Simulation summary

1. PdGe2TeS4Se (space group No. 1), in the PdPt2TeS4Se lattice: r2SCAN+D3(BJ) mean density of states in a window of roughly ±0.2 eV centred on E_F 0.167 states/eV per atom
2. Mg3CuS3Se (space group Cm): DFT (LDA) mean density of states in a window of roughly ±0.2 eV centred on E_F 0.482 states/eV per atom